{"formula": "SrPtGa", "sg": "No. 187", "xc": "PBEsol", "average DOS within approximately ±0.2 eV of the Fermi level [states/eV per atom]": 0.568, "average band velocity magnitude at EF [10⁵ m/s]": 5.787, "isotropic shear modulus μ (Hill approximation) [GPa]": 19.32, "VRH-averaged elastic modulus E [GPa]": 52.90, "elastic stiffness coefficient c11 [GPa]": 126.2, "elastic stiffness coefficient c12 [GPa]": 100.0}
{"formula": "Sn2O3", "sg": "R-3", "xc": "rev-vdW-DF2", "V/N [Å3/atom]": 17.2}